Computed values

Compound; System; Theory; Remark; Nearest Ti neighbor distance of the Br solute [Å]; Nearest Mo neighbor distance of the Br solute [Å]; Nearest N neighbor distance of the Br solute [Å]; net Bader charge of the Br solute [e]; V_Voronoi of the Br solute [Å^3]
Br at the coincidence interface of Mo(001) with TiN(001); most stable site, one solute atom per 0.79 nm², matched at 8:9 surface cells, rotated by 45°, TiN strained by -0.7% and -0.7%; r²SCAN; an idealized interface, with no sites tried inside the TiN; 2.60; 2.82; 3.13; -0.71; 17.6